Simulation summary

| crystal | case | method | remark | result |
|---|---|---|---|---|
| Si(110)-H surface | reaction SiHCl(g) + H* → SiH2Cl* (insertion in a surface bond) at a surface Si atom, 1.25 nm² cell | transition-state theory on RPBE//r2SCAN+rVV10 | not checked against measurements | log10 of the rate of crossing the barrier in s⁻¹ (from the gas at 1 Torr, per free site, 400 °C) 1.0; log10 of the rate of crossing the barrier in s⁻¹ (from the gas at 1 Torr, per free site, 600 °C) 1.2; log10 of the rate of crossing the barrier in s⁻¹ (from the gas at 1 Torr, per free site, 800 °C) 1.3; log10 of the rate of crossing the barrier in s⁻¹ (from the gas at 1 Torr, per free site, 1000 °C) 1.5 |
| α-cristobalite SiO2(101) with 4.9 single silanols per nm² | reaction O-MoCl4* + MeOH → O-MoCl3(OMe)* + HCl (co-reactant's ligand exchange; following O-H* + MoCl5 → O-MoCl4* + HCl; the grafted Mo is bonded to one O of the surface), 1.63 nm² cell | transition-state theory on HSE06-D3(BJ)//r2SCAN+rVV10 with a CCSD(T) cluster correction | r2SCAN+rVV10 missed its lab check on barriers; the products lie above the transition state; the saddle may be that of another motion | log10 of the rate of crossing the barrier in s⁻¹ (from the gas at 1 Torr, per free site, 200 °C) 3.1; log10 of the rate of crossing the barrier in s⁻¹ (from the gas at 1 Torr, per free site, 300 °C) 2.6; log10 of the rate of crossing the barrier in s⁻¹ (from the gas at 1 Torr, per free site, 400 °C) 2.2; log10 of the rate constant of crossing the barrier in s⁻¹ (from the adsorbed state, 100 °C) 2.2; log10 of the rate constant of crossing the barrier in s⁻¹ (from the adsorbed state, 200 °C) 4.4; log10 of the rate constant of crossing the barrier in s⁻¹ (from the adsorbed state, 300 °C) 5.8 |
| Cl-covered Si(001)-2×1 | reaction P(SiH3)3(g) + Cl* → P(SiH3)2* + SiH3Cl(g) (exchange with a surface group; the two bonds swap partners) at a surface Ge atom next to Si, 2.36 nm² cell | transition-state theory on ωB97M-V//r2SCAN+rVV10 | not checked against measurements | log10 of the rate of crossing the barrier in s⁻¹ (from the gas at 1 Torr, per free site, 400 °C) -5.8; log10 of the rate of crossing the barrier in s⁻¹ (from the gas at 1 Torr, per free site, 600 °C) -4.7; log10 of the rate of crossing the barrier in s⁻¹ (from the gas at 1 Torr, per free site, 800 °C) -4.0; log10 of the rate of crossing the barrier in s⁻¹ (from the gas at 1 Torr, per free site, 1000 °C) -3.5; log10 of the rate constant of crossing the barrier in s⁻¹ (from the adsorbed state, 400 °C) 2.9; log10 of the rate constant of crossing the barrier in s⁻¹ (from the adsorbed state, 600 °C) 4.4 |